{"compound": "InSr3N3", "space_group": "P63/m, no. 176", "method": "r2SCAN meta-GGA", "cell volume per atom [Å³/atom]": 20.4}
{"compound": "Ag4IBrCl2", "space_group": "I-4, no. 82", "method": "r2SCAN+rVV10", "cell volume per atom [Å³/atom]": 28.9}
{"compound": "Ga3Sc4", "space_group": "R-3, no. 148", "method": "r2SCAN meta-GGA", "cell volume per atom [Å³/atom]": 19.5}
{"compound": "ZrAt2", "space_group": "P21/m, no. 11", "method": "r2SCAN+rVV10", "cell volume per atom [Å³/atom]": 34.8}
{"compound": "Cr2S3", "space_group": "P-3, no. 147", "method": "r2SCAN meta-GGA", "cell volume per atom [Å³/atom]": 17.3}
{"compound": "Ru2NbSn", "space_group": "I4/mmm", "method": "r2SCAN meta-GGA", "cell volume per atom [Å³/atom]": 16.0}
{"compound": "Al2AgMgSr", "space_group": "Imm2, no. 44", "method": "r2SCAN meta-GGA", "cell volume per atom [Å³/atom]": 23.4}
{"compound": "UMg2Li3S6", "space_group": "C2/m, no. 12", "method": "r2SCAN meta-GGA", "cell volume per atom [Å³/atom]": 18.4}